Within OFR2, WPt<sub>3</sub>Cu<sub>2</sub> in P4/mmm, No. 123 is found to have a density of states within about 0.4 eV of the Fermi energy of 0.621 states/eV per atom.

Within r²SCAN, FeCo<sub>5</sub>(010) in Cmmm, No. 65 (15.8 Å film) is found to have a work function φ of 4.36 eV.

Within HSE06, RbAgHgSe<sub>2</sub>(010) in C2/m, No. 12 (4.4 Å film) is found to have an ionization potential (IP) of 5.57 eV.

Within revTPSS, In<sub>2</sub>Al<sub>3</sub>P<sub>5</sub>(11-20) in R3m, No. 160 (4.0 Å film) is found to have an electron affinity (EA) of 3.61 eV.

A Pb atom occupying a Ga lattice site (site 2 of 2) in Ga<sub>3</sub>Al<sub>4</sub>BN<sub>8</sub> in Cm, No. 8 (1 in 12) was studied in r²SCAN, where its net spin magnetic moment per cell equals 1 μ_B and its highest spin moment of any atom equals 0.218 μ_B.

Within optB86b-vdW, Pu in Fddd, No. 70 is found to have a density of states within about 0.2 eV of the Fermi energy of 2.091 states/eV per atom and an average v<sub>F</sub> of 2.467 10⁵ m/s.

Within r2SCAN+D3(BJ), a two-dimensional crystal of BiSb<sub>3</sub>S<sub>2</sub>Te<sub>4</sub> in Pm, No. 6 (2 layers) (remark: doubtful) is found to have an ionization potential (IP) of 4.91 eV.

Within GGA-PBEsol, a P atom occupying an O lattice site (next to 1 Ag and 3 Ga) in Ag<sub>2</sub>InGaO<sub>4</sub> in P-3m1, No. 164 (1 in 16) (remark: doubtful) is found to have a net spin magnetic moment per cell of 0.377 μ_B and a highest spin moment of any atom of 0.091 μ_B.